First-principles data

formula	space group	method	Vzz(Cu) [×10²¹ V/m²]	Cu quadrupolar asymmetry parameter ηQ	magnitude of e²qQ/h at the Cu site [MHz]	maximum copper nuclear quadrupole resonance (NQR) frequency [MHz]	Vzz(Ga) [×10²¹ V/m²]	Ga quadrupolar asymmetry parameter ηQ
Ti6CuGa2 intermetallic	P-62m	r2SCAN	6.34	0.00	33.7	16.9	10.5	0.00